With r²SCAN+rVV10//rev-vdW-DF2, we obtain for the reaction AlCpI2* → AlCpI* + I* on Al/Ir-terminated IrAl(110) (remark: this method puts whole depositions too far uphill) a ΔE_rxn (species adsorbed separately) of -0.53 eV. Calculations on the reaction Cl* + H* → HCl(g) (recombinative desorption) at two bonded surface atoms (Ge-Cl and Ge-H) on H-terminated Si(110) except at the reaction site (1.25 nm² cell) with HSE06-D3(BJ)//r²SCAN+rVV10 with a ωB97M-V cluster correction (remark: not checked against measurements) yield an energy change of reaction, final state = separated products of 2.26 eV, a reaction energy, final state = products on the surface before desorption of 1.93 eV and an energy needed to release the adsorbed product into the gas phase of 0.33 eV. Calculations on the reaction Si-H + HF → Si-F + H2 of one molecule with one Si-H bond in a-SiC:H (42 at.% H, Si40C44H60) (at one 1.48 Å bond picked as typical, with the attacked Si bonded to 1 H and 3 C, and the leaving H to 1 Si) with r²SCAN+rVV10 (remark: this method missed its lab check on reaction energies; the glass is a bond-switching model) yield a net reaction energy (zero at infinitely separated molecule and glass, byproduct evolved as free gas, exothermic negative) of -1.31 eV. Calculations on TiF_ads + H_ads -> Ti_ads + HF_ads on Al3Ti(110) (Al-terminated) with r²SCAN+rVV10//rev-vdW-DF2 (remark: this method puts whole depositions too far uphill) yield a ΔE_rxn (species adsorbed separately) of 2.41 eV. Calculations on the reaction butanal → C4H7O* + H* (by C-H scission) on bare (0001) face of cobalt (0.84 nm² cell) with r²SCAN+rVV10 (remark: not checked against measurements) yield an E(adsorbed products) − E(separated reactants) of -1.61 eV. Calculations on the reaction O-H* + HfCp(NMe2)3 → O-Hf(C5H5)(NMe2)2* + HNMe2 (HfCp(NMe2)3 = (cyclopentadienyl)tris(dimethylamido)hafnium) on β-Si3N4(0001) surface with OH and NH densities of 6.0 and 6.0 nm⁻², respectively (1.50 nm² cell) with HSE06-D3(BJ)//r²SCAN+rVV10 (remark: not checked against measurements; the gaseous product is hardly bound there; the slab has a lower form) yield an E(adsorbed products) − E(separated reactants) of -1.53 eV. Calculations on the decomposition of adsorbed CH2NH to adsorbed CH2N and adsorbed H on silicon-terminated TiSi(210) (indexed with b < c < a) with rev-vdW-DF2 (remark: not checked against measurements) yield a ΔE_rxn (species adsorbed separately) of -0.32 eV. Calculations on the etch step *RuOCl + *Cl → RuOCl2(g) (the Ru is an adatom, and takes Cl from the terrace) on Cl-covered Ru(0001) (6.0 Cl atoms per nm² on the terrace) (1.01 nm² cell) with rev-vdW-DF2//r²SCAN+rVV10 (remark: not checked against measurements; its electronic state is in doubt; the open-shell product is less sure) yield a reaction energy with the separated products as the final state of 3.97 eV and an energy of the desorbed gaseous product relative to its adsorbed state of 4.02 eV. Calculations on the reaction AsH3 → AsH2* + H* (with the H going to the surface's O, opening one of the surface's Si-O bonds) on methyl-terminated amorphous SiO2 with residual OH (2.8 Si-CH3 and 1.4 OH per nm²), a model of SiOCH (1.45 nm² cell) with r²SCAN+rVV10 (remark: not checked against measurements; one patch of a glass that a learned potential made; the slab may have a lower form) yield an E(adsorbed products) − E(separated reactants) of 1.37 eV. With rev-vdW-DF2, we obtain for the reaction HBr* → Br* + H* on Si-terminated C54-TiSi2(111) (remark: not checked against measurements) a ΔE_rxn (species adsorbed separately) of -1.18 eV. Calculations on the reaction Sc (adatom) + Ga (top layer) → Sc (top layer) + Ga (adatom) (an adatom's exchange into the top layer) on clean (11-20) face of GaN (1.14 nm² cell) with rev-vdW-DF2//r²SCAN+rVV10 (remark: not checked against measurements) yield an E_rxn of -1.80 eV and an E_rxn to the product, at the best site located of -2.00 eV. Calculations on cleavage of hydrogen from surface-bound CH2NH2, with CH2NH and H both staying adsorbed, on θ-CuAl2(001) terminated by aluminum with RPBE//rev-vdW-DF2 (remark: not checked against measurements) yield a ΔE_rxn (species adsorbed separately) of -0.39 eV. Calculations on the reaction [C2H5O]* + MoO2Cl2 → Cl* + [C2H5O]MoO2Cl at a full inhibitor layer of ethanol (bound by EtOH + OH* → C2H5O* + H2O; 5.9 per nm²) on amorphous HfO2 with 6.7 OH per nm² (1.19 nm² cell) with r²SCAN+rVV10 (remark: not checked against measurements; one patch of a glass that a learned potential made) yield a net reaction energy with reactants and products at infinite separation of -0.27 eV. With ωB97M-V//r²SCAN+rVV10, we obtain for the reaction O-H* + B2H6 → O-B2H5* + H2 (first ligand exchange) on hydroxylated α-Al2O3(0001), with 15.3 bridging OH per nm² (1.37 nm² cell) (remark: not checked against measurements; other bonds change too) a net reaction energy including product desorption, from separated reactants to separated products of 1.06 eV, a ΔE_rxn from the separated reactants to the adsorbed products, prior to desorption of 0.92 eV and an energy needed to release the adsorbed product into the gas phase of 0.14 eV. Calculations on the etch step *NbCl + *Cl → NbCl2(g) (the Nb is an adatom, and takes Cl from the terrace) on Cl-covered Nb(110) (3.3 Cl atoms per nm² on the terrace) (1.23 nm² cell) with RPBE//r²SCAN+rVV10 (remark: not checked against measurements; its electronic state is in doubt; the open-shell product is less sure) yield a reaction energy with the separated products as the final state of 3.65 eV. Calculations on the bond scission of adsorbed CF3C(O)CC(O)CF(O)O that gives CF3C(O)CC(O)CFO* and O* on copper (111) with optB88-vdW//rev-vdW-DF2 (remark: not checked against measurements) yield a ΔE_rxn (species adsorbed separately) of -0.31 eV.